Simulation summary

Hf2TeSH2Br2 in Pm, no. 6 was studied in r2SCAN+rVV10 (remark: doubtful: it includes the strain energy of another functional's geometry), where its energy of mixing from HfSHBr and HfTeHBr in the R3m structure equals 3.675 meV/atom.